DFT results

LDA predicts that TiO2 in its rutile form ((100) film at -0.5% biaxial strain, space group Pnnm, the ideal rutile cell's axes, single domain at 0 K and fixed strain) (remark: the same calculation in r2SCAN+rVV10 missed its lab check; undoped rutile TiO2 comes out much too soft) has a ⟨εs⟩ of 209, a through-thickness static relative permittivity of 190, a static dielectric constant along a of 190, a static εr along b of 164 and an εc(0) of 273. r2SCAN+rVV10 gives the reaction Ru(tmm)(CO)3 → C7H5O3Ru* + H* (by C-H scission; Ru(tmm)(CO)3 = tricarbonyl(trimethylenemethane)ruthenium) at a full inhibitor layer of 1-hexyne (bound by BuCCH → C6H9* + ½ H2; 6.3 per nm²), less one molecule per cell, on clean Ru(0001) (1.57 nm² surface unit cell) (remark: not checked against measurements) an ETS − E(separated reactants) of 1.99 eV, an activation energy from the adsorbed state of 2.42 eV, a ΔETS, inhibited minus uninhibited surface, each at its best site of 5.62 eV and an energy change of reaction from isolated reactants to adsorbed products of 1.73 eV. r2SCAN+rVV10 gives a freestanding (110)-oriented ZrO2 thin film 8 cation layers thick, cut from the ferroelectric orthorhombic Pca2_1 phase (polar axis along c, under -3% biaxial strain, clean surfaces) (remark: not checked against measurements; it may have no barrier to the lower form; only metastable) a mean bond distance from O to its 2 nearest-neighbor cations at the surface where the vacuum level is higher of 2.06 Å, a Bader charge averaged over O atoms bound to 2 cations on the face of higher vacuum level of -1.25 e, a mean bond distance from O to its 3 nearest-neighbor cations at the surface where the vacuum level is higher of 2.14 Å and a Bader charge averaged over O atoms bound to 3 cations on the face of higher vacuum level of -1.30 e. ωB97M-V/SMD//B3LYP-D4 predicts that the second transition state in the aqueous cleavage of the Si-Si bond of SiH2(SiH3)-SiH3 (a cluster model of silicon) by H2F3⁻ (3 further explicit waters, etchant at 1 mol/L, associative path; at this point: Si-Si breaks and 2 H transfers) has a WBI of the Si–Si bond to the leaving group of 0.13, a charge of the central Si in Knizia's intrinsic atomic orbital scheme of 0.86 e and an IAO-derived partial atomic charge on the Si being displaced of -0.10 e. LAK on r2SCAN geometries gives 3C-SiC (F-43m) with As on 3.7% of the Si sites (1.8×10²¹ cm⁻³) (periodic array of neutral dopants, at the undoped r2SCAN lattice, no spin-orbit coupling) (remark: the same calculation in HSE06 missed its lab check) a height of the Fermi level above the valence band top of 2.768 eV, a m*e,opt of 0.391 mₑ and a Drude plasma frequency of 2.51 eV. RPBE//rev-vdW-DF2 gives the reaction BH3* → BH2* + H* on Rh(211) (remark: not checked against measurements) an energy of reaction with all species adsorbed separately of -0.34 eV. RPBE on r2SCAN geometries gives Cu on Ru's site in amorphous Ru50Ti50 (mean over sites) (remark: not checked against measurements; a learned potential made the glass) an E_sub (vs. bulk Cu and bulk Ru) of 0.44 eV. r2SCAN ΔSCF on r2SCAN+rVV10 geometries predicts that a surface Al atom (bonded to 3 O and H; 0.2 Å above the adsorbate-free surface's top heavy atom) beside reacted SiHMe3 (split into C2H7Si (on Al and O) and CH3 (on Al)) on pristine (0001) facet of α-phase Al2O3 (areal coverage of 0.73 per square nanometer) (remark: its lab check passed, but had no case like this; other products may be lower) has an aluminum 2p3/2 core-electron binding energy shift (ΔCEBE) from the same level in the substrate of 0.04 eV, an initial-state contribution to the Al 2p3/2 core-level shift relative to the substrate peak of -0.19 eV and a final-state term of ΔEB(Al 2p3/2) relative to the substrate peak of 0.23 eV. optB88-vdW//r2SCAN+rVV10 gives the reaction [O]* + MoCl5 → Cl* + [O]MoCl4 at a full inhibitor layer of CF3COOH (bound by CF3COOH → C2OF3* + O* + ½ H2; 3.9 per nm²) on clean Mo(110) (1.54 nm² surface unit cell) (remark: not checked against measurements) an ETS − E(separated reactants) of -0.24 eV, an activation energy from the adsorbed state of 0.58 eV, an energy change of reaction from isolated reactants to adsorbed products of -0.34 eV and a reaction energy to the fully separated products, referenced to the separated reactants of 0.36 eV. B3LYP-D4/C-PCM with 12 explicit outer waters gives [CeBr(H2O)8]2+ in water (tricapped trigonal prismatic, doublet) a Ce–Br bond length (avg.) of 3.283 Å, a mean bond length ⟨Ce–Ow⟩ of 2.604 Å, a H-bond count with outer waters (solute as donor) of 11 and a nHB accepted from outer-shell waters of 4. optB88-vdW//r2SCAN+rVV10 predicts that the reaction SiMe2(NMe2)2 → SiC6H18N2(H)* (in which the surface's O-H bond parts, with what it took from the surface in brackets; SiMe2(NMe2)2 = bis(dimethylamino)dimethylsilane) on amorphous Ta2O5 film surface with an areal OH density of 4.7/nm² (1.27 nm² surface unit cell) (remark: not checked against measurements; one patch of a glass that a learned potential made; the slab has a lower form) has an energy change of reaction from isolated reactants to adsorbed products of -1.78 eV. ωB97M-V/SMD//B3LYP-D4 predicts that the acidic hydrolysis of Si(SiH3)3–Cl (a cluster model for Si after halogen-based etching) at its Si–Cl bond by H3O⁺ in water (plus 3 explicit H2O, etchant conc. 1 M, proceeding associatively) (remark: this method missed its lab check; probably too high, as the hydronium must stay beside the bond) has a gas-phase electronic energy term in the Gibbs free energy barrier ΔG‡ at 25 °C of 94.9 kJ mol⁻¹, a solvation part of ΔG_act (continuum model, T = 25 °C) of -84.7 kJ mol⁻¹, a zero-point vibrational energy (ZPVE) contribution to the Gibbs energy of activation at 25 °C of 6.7 kJ mol⁻¹, a thermal enthalpy contribution to the Gibbs free energy of activation at 25 °C of -6.2 kJ mol⁻¹ and a −TΔS contribution to ΔG‡ at 25 °C of 67.5 kJ mol⁻¹.